Ca2PF (Pmmn), (0 1 0) surface, film 10.6 angstroms in thickness by HSE => VBM depth below vacuum 2.44 eV
Ga2InAs3 (C2221), (1 1 0) surface, film 5.5 angstroms in thickness by HISS => VBM depth below vacuum 5.00 eV